DFT results

Compound, Space group, Functional, Remark, Result
2H-WTe2, No. 194, r2SCAN with spin–orbit coupling, "The undoped crystal's own electrons and holes change the coefficient by 10 μV/K or more up to 10¹⁹ per cm³ at 900 K, and the second set's often at heavier doping and lower temperature too. Those values hang on the gap, and on giving electrons and holes the same relaxation time. r2SCAN usually makes a gap too narrow. HSE06 gives these bands a gap of 0.98 eV", undoped electrical conductivity over relaxation time along the a axis at 600 K 0.0077 ×10¹⁸ per Ω m s; undoped electrical conductivity over relaxation time along the a axis at 900 K 0.18 ×10¹⁸ per Ω m s; intrinsic c-axis conductivity normalised by the relaxation time τ at 600 K 0.0025 ×10¹⁸ per Ω m s; intrinsic c-axis conductivity normalised by the relaxation time τ at 900 K 0.054 ×10¹⁸ per Ω m s
monoclinic As4 Hf1 Ni3 Pd1 Ti2, No. 6, HSE06 with spin–orbit coupling, -, largest principal value of the undoped σ/τ tensor at 300 K 31 ×10¹⁸ per Ω m s; largest principal value of the undoped σ/τ tensor at 600 K 34 ×10¹⁸ per Ω m s; largest principal value of the undoped σ/τ tensor at 900 K 40 ×10¹⁸ per Ω m s; second-largest eigenvalue of the σ/τ tensor at zero doping and 300 K 12 ×10¹⁸ per Ω m s; second-largest eigenvalue of the σ/τ tensor at zero doping and 600 K 15 ×10¹⁸ per Ω m s; second-largest eigenvalue of the σ/τ tensor at zero doping and 900 K 17 ×10¹⁸ per Ω m s
BaLaCuTe2Se, Cmcm, HSE06 with spin–orbit coupling, -, undoped conductivity σ divided by scattering time τ at 600 K 2.6e-05 ×10¹⁸ per Ω m s; undoped conductivity σ divided by scattering time τ at 900 K 0.0026 ×10¹⁸ per Ω m s
orthorhombic As1 Cu1 K2, No. 63, r2SCAN with spin–orbit coupling, "The undoped crystal's own electrons and holes change the coefficient by 10 μV/K or more up to 10¹⁸ per cm³ at 900 K, and the second set's often at heavier doping and lower temperature too. Those values hang on the gap, and on giving electrons and holes the same relaxation time. r2SCAN usually makes a gap too narrow. HSE06 gives these bands a gap of 1.87 eV", undoped electrical conductivity over relaxation time along the a axis at 900 K 0.0012 ×10¹⁸ per Ω m s; undoped conductivity σ along lattice vector b divided by scattering time τ at 900 K 0.0013 ×10¹⁸ per Ω m s; intrinsic c-axis conductivity normalised by the relaxation time τ at 900 K 0.0051 ×10¹⁸ per Ω m s